Simulation summary

* bare Rh(111) surface, surface Rh atom (bonded to 9 Rh, and to O of the adsorbate; 0.1 Å above the adsorbate-free surface's top heavy atom; one of 3 alike) beside intact adsorbed O2, coverage 1.01 per nm²: r2SCAN ΔSCF on r2SCAN+rVV10 geometries BE(Rh 3d5/2) relative to the Fermi edge with single-line experimental calibration 307.04 eV, Rh 3d5/2 core-level shift with respect to the substrate line -0.18 eV, initial-state contribution to the Rh 3d5/2 core-level shift relative to the substrate peak -0.27 eV, Rh 3d5/2 final-state shift vs. the substrate line 0.09 eV